{"formula": "reaction Ru(dmbd)(CO)3* → Ru(CH3C(CH)C(CH2)CH3)(CO)3* + H* on Ru(0001) precovered with 3.8 NH per nm²", "case": "1.59 nm² cell, dmbd: 2,3-dimethylbutadiene", "xc": "harmonic transition-state theory on rev-vdW-DF2", "remark": "this method missed its lab check on clean surfaces' barriers; DFT didn't follow the whole path; may be too fast, as any rise to the separated fragments isn't counted", "lg(k_fwd/s⁻¹) at 200 °C": 9.6, "lg(k_fwd/s⁻¹) at 300 °C": 10.3, "lg(k_fwd/s⁻¹) at 400 °C": 10.9, "log10 of the unblocked reaction probability per gas-surface encounter at 300 °C (no blocking by the layer)": 0.0}
{"formula": "surface reaction SiF3CH3_ads → SiF2CH3_ads + F_ads on single-crystal Ir(111)", "xc": "harmonic transition-state theory on rev-vdW-DF2", "remark": "this method missed its lab check on barriers", "lg(k_fwd/s⁻¹) at 200 °C": 0.4, "lg(k_fwd/s⁻¹) at 300 °C": 2.4, "lg(k_fwd/s⁻¹) at 400 °C": 3.8, "base-10 logarithm of the per-site reverse rate constant in s⁻¹ at 300 °C and unit coverages": 8.9, "log10 of the reactive sticking coefficient at 300 °C": -10.7}
{"formula": "elementary step *MoN → *Mo + *N on Mo(110)", "xc": "harmonic transition-state theory on RPBE//rev-vdW-DF2", "lg(k_fwd/s⁻¹) at 200 °C": 7.9, "lg(k_fwd/s⁻¹) at 300 °C": 8.8, "lg(k_fwd/s⁻¹) at 400 °C": 9.4, "base-10 logarithm of the per-site reverse rate constant in s⁻¹ at 300 °C and unit coverages": 8.2}
{"formula": "reaction MoI4* + SiCl3* → MoI3* + SiCl3I* on Si-terminated hexagonal MoSi2(10-11)", "xc": "harmonic transition-state theory on r2SCAN+rVV10//rev-vdW-DF2", "remark": "the same calculation in rev-vdW-DF2 missed its lab check on barriers; the surface itself rearranges; close to its periodic image, so may depend on the cell's size; only an estimate, as no saddle converged; further bonds break past the saddle", "log10(kf/s⁻¹) at 200 °C, per site at unit coverages": 6.0, "log10(kf/s⁻¹) at 300 °C, per site at unit coverages": 7.2, "log10(kf/s⁻¹) at 400 °C, per site at unit coverages": 8.0, "base-10 logarithm of the per-site reverse rate constant in s⁻¹ at 300 °C and unit coverages": 10.9}
{"formula": "the reaction CHCO* → CH* + CO* on Rh(111)", "xc": "harmonic transition-state theory on RPBE//rev-vdW-DF2", "lg(k_fwd/s⁻¹) at 200 °C": 10.2, "lg(k_fwd/s⁻¹) at 300 °C": 10.7, "lg(k_fwd/s⁻¹) at 400 °C": 11.1, "base-10 logarithm of the per-site reverse rate constant in s⁻¹ at 300 °C and unit coverages": 0.8}